Computed values

Zn5Ge3O8 (Cm), at 1 GPa; rev-vdW-DF2; atomic volume 12 A^3/atom
3C-GeC, +1.2% [111] uniaxial strain; PET-OMAD-S (machine-learned potential); energy difference ΔE with respect to the unstrained lattice 2.146 meV/atom; uniaxial stress (tension positive) 4.749 GPa